- formation of [Sb(C6H4O2)(OH)(H2O)] and H2O from [Sb(OH)3] and C6H6O2 in aqueous solution, ligand, in any protonation state: catecholate: ωB97M-V/SMD//B3LYP-D4 with no outer waters (remark: not checked against measurements, and ωB97M-V/SMD's mean absolute error on binding constants is 8.1 log units) logarithmic equilibrium constant log K at 25 °C 1.2, ΔG° of reaction at 25 °C -6.8 kJ mol⁻¹
- reaction of [Sn(OH)6]²⁻ with C2H4O2 in water to give [Sn(C2H3O2)(OH)5]²⁻ and H2O, ligand, in any protonation state: acetate: ωB97M-V/SMD//B3LYP-D4 with no outer waters (remark: not checked against measurements, and ωB97M-V/SMD's mean absolute error on binding constants is 8.1 log units) logarithmic equilibrium constant log K at 25 °C 5.5, ΔG° of reaction at 25 °C -31.2 kJ mol⁻¹
- formation of [B(HO2)(OH)2] and H2O from [B(OH)3] and H2O2 in aqueous solution, ligand, in any protonation state: peroxide: ωB97M-V/SMD//B3LYP-D4 with no outer waters (remark: not checked against measurements, and ωB97M-V/SMD's mean absolute error on binding constants is 8.1 log units) logarithmic equilibrium constant log K at 25 °C -2.5, ΔG° of reaction at 25 °C 14.0 kJ mol⁻¹
- the aqueous equilibrium [VO2(H2O)4]⁺ + HF ⇌ [VOF(OH)(H2O)3]⁺ + H2O: PBE0-D3(BJ)/SMD//B3LYP-D4 with no outer waters (remark: not checked against measurements, and ωB97M-V/SMD's mean absolute error on binding constants is 8.1 log units) logarithmic equilibrium constant log K at 25 °C 5.0
- substitution step from [MoOF(OH)3]⁻ to [MoOF2(OH)2]⁻ in water (HF consumed, H2O released): r²SCAN-D4/SMD//B3LYP-D4 with no outer waters (remark: not checked against measurements, and ωB97M-V/SMD's mean absolute error on binding constants is 8.1 log units) logarithmic equilibrium constant log K at 25 °C 7.2
- formation of [HfF3(OH)(H2O)2] and H2O from [HfF2(OH)2(H2O)2] and HF in aqueous solution: PBE0-D3(BJ)/SMD//B3LYP-D4 with 12 explicit outer waters (remark: not checked against measurements, and ωB97M-V/SMD's mean absolute error on binding constants is 1.8 log units) logarithmic equilibrium constant log K at 25 °C 9.3
- formation of [Zr(C2O4)2(H2O)4] and H2O from [Zr(C2O4)(OH)2(H2O)3] and C2H2O4 in aqueous solution, ligand, in any protonation state: oxalate: r²SCAN-D4/SMD//B3LYP-D4 with 12 explicit outer waters (remark: not checked against measurements, and ωB97M-V/SMD's mean absolute error on binding constants is 1.8 log units) logarithmic equilibrium constant log K at 25 °C 8.6
- reaction of [MoO2F3(OH)]²⁻ with HF in water to give [MoO2F4]²⁻ and H2O: DLPNO-CCSD(T)/CBS//B3LYP-D4 plus ωB97M-V/SMD solvation with no outer waters (remark: not checked against measurements, and ωB97M-V/SMD's mean absolute error on binding constants is 8.1 log units) logarithmic equilibrium constant log K at 25 °C 7.8
- substitution step from [Ge(OH)5]⁻ to [Ge(H3SiO4)(OH)4]⁻ in water (H4SiO4 consumed, H2O released), ligand, in any protonation state: silicate: DLPNO-CCSD(T)/CBS//B3LYP-D4 plus ωB97M-V/SMD solvation with no outer waters (remark: not checked against measurements, and ωB97M-V/SMD's mean absolute error on binding constants is 8.1 log units) logarithmic equilibrium constant log K at 25 °C 2.8
- formation of [Ge(C3H2O4)2(H2O)2] and H2O from [Ge(C3H3O4)(OH)3] and C3H4O4 in aqueous solution, ligand, in any protonation state: malonate: PBE0-D3(BJ)/SMD//B3LYP-D4 with no outer waters (remark: not checked against measurements, and ωB97M-V/SMD's mean absolute error on binding constants is 8.1 log units) logarithmic equilibrium constant log K at 25 °C -2.9
- reaction of [Ge(C2O4)(OH)2(H2O)2] with C2H2O4 in water to give [Ge(C2O4)2(H2O)2] and 2 H2O, ligand, in any protonation state: oxalate: ωB97M-V/C-PCM//B3LYP-D4 with no outer waters (remark: not checked against measurements, and ωB97M-V/SMD's mean absolute error on binding constants is 8.1 log units) logarithmic equilibrium constant log K at 25 °C 1.6
- reaction of [Sn(OH)6]²⁻ with H3PO4 in water to give [Sn(HPO4)(OH)4(H2O)]²⁻ and H2O, ligand, in any protonation state: phosphate: r²SCAN-D4/SMD//B3LYP-D4 with no outer waters (remark: not checked against measurements, and ωB97M-V/SMD's mean absolute error on binding constants is 8.1 log units) logarithmic equilibrium constant log K at 25 °C 18.4
- the aqueous equilibrium [WO2(OH)2(H2O)2] + C2H2O4 ⇌ [WO(C2O4)(OH)2(H2O)] + 2 H2O, ligand, in any protonation state: oxalate: ωB97M-V/SMD//B3LYP-D4 with 12 explicit outer waters plus a DLPNO-CCSD(T) correction found without them (remark: not checked against measurements, and ωB97M-V/SMD's mean absolute error on binding constants is 1.8 log units; a species often fell apart among outer waters) logarithmic equilibrium constant log K at 25 °C 2.2
- reaction of [WO2(OH)2(H2O)2] with C2H4O3 in water to give [WO(C2H2O3)(OH)2(H2O)] and 2 H2O, ligand, in any protonation state: glycolate: r²SCAN-D4/SMD//B3LYP-D4 with no outer waters (remark: not checked against measurements, and ωB97M-V/SMD's mean absolute error on binding constants is 8.1 log units) logarithmic equilibrium constant log K at 25 °C 5.4
- [HfCl(OH)5]²⁻ + H⁺ + Cl⁻ ⇌ [HfCl2(OH)4]²⁻ + H2O in water: DLPNO-CCSD(T)/CBS//B3LYP-D4 plus ωB97M-V/SMD solvation with no outer waters and a literature proton hydration energy (remark: not checked against measurements, and ωB97M-V/SMD's mean absolute error on binding constants is 8.1 log units) logarithmic equilibrium constant log K at 25 °C 14.6
- reaction of [TaO(OH)3(H2O)2] with C5H8O2 in water to give [Ta(C5H7O2)(OH)4] and 2 H2O, ligand, in any protonation state: acetylacetonate: ωB97M-V/SMD//B3LYP-D4 with no outer waters (remark: not checked against measurements, and ωB97M-V/SMD's mean absolute error on binding constants is 8.1 log units) logarithmic equilibrium constant log K at 25 °C 7.8, ΔG° of reaction at 25 °C -44.3 kJ mol⁻¹
- substitution step from [Si(C2H4NO2)(OH)4]⁻ to [Si(C2H4NO2)2(OH)3]⁻ in water (C2H5NO2 consumed, H2O released), ligand, in any protonation state: glycinate: r²SCAN-D4/SMD//B3LYP-D4 with no outer waters (remark: not checked against measurements, and ωB97M-V/SMD's mean absolute error on binding constants is 8.1 log units) logarithmic equilibrium constant log K at 25 °C -4.2
- the aqueous equilibrium [MoO2(OH)2(H2O)] + H3PO4 ⇌ [MoO2(H2PO4)(OH)(H2O)2], ligand, in any protonation state: phosphate: r²SCAN-D4/SMD//B3LYP-D4 with 12 explicit outer waters (remark: not checked against measurements, and ωB97M-V/SMD's mean absolute error on binding constants is 1.8 log units) logarithmic equilibrium constant log K at 25 °C 0.9
- the aqueous equilibrium [VO(O2)(H2O)4]⁺ + H2O2 ⇌ [VO(H2O2)(O2)(H2O)3]⁺ + H2O, ligand, in any protonation state: peroxide: ωB97M-V/C-PCM//B3LYP-D4 with no outer waters (remark: not checked against measurements, and ωB97M-V/SMD's mean absolute error on binding constants is 8.1 log units) logarithmic equilibrium constant log K at 25 °C -4.7
- reaction of [Hf(OH)4(H2O)2] with HSO4⁻ and H⁺ in water to give [Hf(SO4)(OH)2(H2O)3] and H2O, ligand, in any protonation state: sulfate: ωB97M-V/SMD//B3LYP-D4 with no outer waters and a literature proton hydration energy (remark: not checked against measurements, and ωB97M-V/SMD's mean absolute error on binding constants is 8.1 log units) logarithmic equilibrium constant log K at 25 °C 9.2, ΔG° of reaction at 25 °C -52.7 kJ mol⁻¹
- reaction of [Sn(OH)6]²⁻ with HF in water to give [SnF(OH)5]²⁻ and H2O: ωB97M-V/SMD//B3LYP-D4 with 12 explicit outer waters (remark: not checked against measurements, and ωB97M-V/SMD's mean absolute error on binding constants is 1.8 log units) logarithmic equilibrium constant log K at 25 °C 7.2, ΔG° of reaction at 25 °C -41.3 kJ mol⁻¹
- reaction [WO2F4]²⁻ + HF ⇌ [WOF5(OH)]²⁻ in aqueous solution: ωB97M-V/SMD//B3LYP-D4 with no outer waters (remark: not checked against measurements, and ωB97M-V/SMD's mean absolute error on binding constants is 8.1 log units) logarithmic equilibrium constant log K at 25 °C -6.3, ΔG° of reaction at 25 °C 35.9 kJ mol⁻¹
- the aqueous equilibrium [MoF(OH)3(H2O)2] + HF ⇌ [MoF2(OH)2(H2O)2] + H2O: ωB97M-V/SMD//B3LYP-D4 with 12 explicit outer waters (remark: not checked against measurements, and ωB97M-V/SMD's mean absolute error on binding constants is 1.8 log units) logarithmic equilibrium constant log K at 25 °C 4.9, ΔG° of reaction at 25 °C -28.0 kJ mol⁻¹
- aqueous equilibrium [SiO2(OH)2]²⁻ + C2H5NO2 + H2O ⇌ [Si(C2H4NO2)(OH)5]²⁻, ligand, in any protonation state: glycinate: PBE0-D3(BJ)/SMD//B3LYP-D4 with 12 explicit outer waters (remark: not checked against measurements, and ωB97M-V/SMD's mean absolute error on binding constants is 1.8 log units) logarithmic equilibrium constant log K at 25 °C -11.2
- substitution step from [Ge(OH)5]⁻ to [Ge(C4H4O6)(OH)3(H2O)]⁻ in water (C4H6O6 consumed, H2O released), ligand, in any protonation state: L-tartrate: ωB97M-V/SMD//B3LYP-D4 with no outer waters (remark: not checked against measurements, and ωB97M-V/SMD's mean absolute error on binding constants is 8.1 log units) logarithmic equilibrium constant log K at 25 °C 9.3, ΔG° of reaction at 25 °C -53.4 kJ mol⁻¹
- reaction [WO4]²⁻ + C3H4O4 ⇌ [WO2(C3H2O4)(OH)2]²⁻ in aqueous solution, ligand, in any protonation state: malonate: ωB97M-V/SMD//B3LYP-D4 with 12 explicit outer waters (remark: not checked against measurements, and ωB97M-V/SMD's mean absolute error on binding constants is 1.8 log units) logarithmic equilibrium constant log K at 25 °C 7.4, ΔG° of reaction at 25 °C -42.3 kJ mol⁻¹
- aqueous equilibrium [SiO(OH)3]⁻ + C2H4O2 ⇌ [Si(C2H3O2)(OH)4]⁻, ligand, in any protonation state: acetate: r²SCAN-D4/SMD//B3LYP-D4 with 12 explicit outer waters (remark: not checked against measurements, and ωB97M-V/SMD's mean absolute error on binding constants is 1.8 log units) logarithmic equilibrium constant log K at 25 °C -3.6
- aqueous ligand substitution [TiOCl2(H2O)3] + H⁺ + Cl⁻ → [TiCl3(OH)(H2O)2] + H2O: ωB97M-V/SMD//B3LYP-D4 with 12 explicit outer waters plus a DLPNO-CCSD(T) correction found without them (remark: not checked against measurements, and ωB97M-V/SMD's mean absolute error on binding constants is 1.8 log units) logarithmic equilibrium constant log K at 25 °C -6.7
- reaction of [GeF4(OH)2]²⁻ with HF in water to give [GeF5(OH)]²⁻ and H2O: PBE0-D3(BJ)/SMD//B3LYP-D4 with 12 explicit outer waters (remark: not checked against measurements, and ωB97M-V/SMD's mean absolute error on binding constants is 1.8 log units) logarithmic equilibrium constant log K at 25 °C 5.2
- formation of [VOF3(H2O)2] and H2O from [VOF2(OH)(H2O)2] and HF in aqueous solution: PBE0-D3(BJ)/SMD//B3LYP-D4 with no outer waters (remark: not checked against measurements, and ωB97M-V/SMD's mean absolute error on binding constants is 8.1 log units) logarithmic equilibrium constant log K at 25 °C 3.9
- the aqueous equilibrium [WO4]²⁻ + C2H4O2 + H2O ⇌ [WO2(C2H3O2)(OH)3]²⁻, ligand, in any protonation state: acetate: ωB97M-V/SMD//B3LYP-D4 with no outer waters (remark: not checked against measurements, and ωB97M-V/SMD's mean absolute error on binding constants is 8.1 log units) logarithmic equilibrium constant log K at 25 °C -2.6, ΔG° of reaction at 25 °C 14.7 kJ mol⁻¹
- formation of [SnF(OH)3(H2O)2] and H2O from [Sn(OH)4(H2O)2] and HF in aqueous solution: ωB97M-V/SMD//B3LYP-D4 with 12 explicit outer waters plus a DLPNO-CCSD(T) correction found without them (remark: not checked against measurements, and ωB97M-V/SMD's mean absolute error on binding constants is 1.8 log units) logarithmic equilibrium constant log K at 25 °C 3.5